Calculated properties

| Formula | Symmetry | System | Theory | Remark | Result |
|---|---|---|---|---|---|
| cleavage of the Si–O bond in Si(CH₃)₂F-OSiH₃, a molecular model of low-k organosilicate glass, by the F⁻ ion in water | - | 3 further explicit waters, etchant at 1 mol/L, associative path | ωB97M-V/SMD//B3LYP-D4 | this method missed its lab check | reactant complex (RC) electronic energy relative to infinitely separated reactants -25.7 kJ/mol; electronic energy of the Si–F bond-forming first transition state with respect to the separated reactants -26.1 kJ/mol; electronic energy of the intermediate (IM, adduct) relative to the separated-reactant asymptote -34.6 kJ/mol; TS2 electronic energy (Si-O bond breaks, vs. free reactants) 6.5 kJ/mol; electronic energy of the product complex relative to the isolated reactants -28.5 kJ/mol |
| gas-phase fragmentation of the SiH₂(NSi₂H₆)⁻ anion to SiH₂⁻ and neutral NSi₂H₆ | - | - | ωB97M-V//ωB97X-D3(BJ) | not checked against measurements | fragmentation energy at 0 K 4.42 eV |
| wurtzite Al₀.₇₅Sc₀.₂₅N alloyed with Ca and Ti at 8.33% and 8.33% of the cation sites, respectively | - | stress-free, one quasi-random Al28Sc12Ti4Ca4N48 cell | DFT (LDA) | the same calculation in r2SCAN+rVV10 missed its lab check | kt² 23.4 % |
| interstitial H near the interface of amorphous Al2O3 on amorphous InGaZn4O7 | - | 2.2 Å into the amorphous InGaZn4O7 from interface 1, bonded to 1 O at charge +1, bonded to 2 Ga at charge -1 | DFT (r2SCAN) | one site in one model; shallow levels aren't counted | thermodynamically stable charge state for all Fermi levels in the gap of amorphous InGaZn₄O₇ 1 e |
| product complex of the gas-phase reaction Si(CH3)3(NHSi(CH3)3) + HOSiH2OSiH2OH → Si(CH3)3(OSiH2OSiH2OH) + Si(CH3)3(NH2) | - | singlet; second reactant: a molecular model of a pair of neighbouring silanols; surface modeled: silica | PW6B95-D3(BJ)//ωB97X-D3(BJ) | not checked against measurements | relative enthalpy at 298 K (vs. separated reactants) -101.6 kJ/mol |
| CaSi₂ | R3̄m | off-center O on the Si site, the 6c Si site whose nearest neighbor is Si at 2.43 Å | r²SCAN + defect scattering theory | not checked against measurements; may not be converged with the cell's size | isotropic average of the dilute-limit defect resistivity per at.% 47.3 μΩ cm per at.%; residual resistivity increase per at.% of defects along [100], dilute limit 48.3 μΩ cm per at.%; c-axis residual resistivity per atomic percent in the dilute limit 45.2 μΩ cm per at.% |
| molybdenum cluster (n = 2) on a bare NiAl(110) substrate | - | lowest flat-lying form | r²SCAN+rVV10 | - | d_min(Mo-Mo) in the cluster 2.07 Å; shortest distance to a surface Ni atom 2.48 Å; Bader charge transfer from the cluster to the support (positive when the cluster loses electrons) -0.33 e; net Hirshfeld spin moment of the cluster 0.1 μ_B; adhesion energy of the cluster to the support, without cluster relaxation energy (positive = attractive) 4.89 eV |
| Rh(110) with one Rh atom 5.2 Å below the surface replaced by Si | - | - | rev-vdW-DF2 | this method missed its lab check on pure metals | reaction energy ΔE for host + Si(s) → Si-substituted host + Rh(s) -1.32 eV |
| gaseous Y(SH)2⁻ | - | singlet, anion of: bis(sulfanyl)yttrium | ωB97X-D3(BJ) | - | Hirshfeld charge on Y -0.13 e; Hirshfeld charge per sulfanyl ligand -0.43 e |
| bond scission of adsorbed RuCl₂(CO)₃ that gives RuCl(CO)₃* and Cl* on ruthenium (0001) | - | - | RPBE//rev-vdW-DF2 | this method puts whole depositions too far uphill | reaction energy with each species adsorbed separately -0.64 eV |
| NH₂NH on Mo(110) precovered with 1.7 ethylbenzene molecules per nm² | - | 1.75 nm² cell, PhEt: ethylbenzene | r²SCAN+rVV10//rev-vdW-DF2 | the same calculation in rev-vdW-DF2 missed its lab check on clean surfaces; the search may have missed a lower arrangement of the layer; the clean surface's cell may differ in width | change in adsorbate binding energy from the clean surface (positive = weakened, negative = strengthened) 0.25 eV |
| second transition state in the aqueous cleavage of the Si-Si bond of SiH2-SiH2 in the ring SiH2(SiH2)3 (a cluster model of amorphous silicon) by water | - | 3 further explicit waters, in pure water, direct path with no adduct; at this point: 2 H transfers | ωB97M-V/SMD//B3LYP-D4 | - | IAO atomic charge at the Si centre 0.85 e; net atomic charge of the leaving Si from IAO population analysis -0.32 e |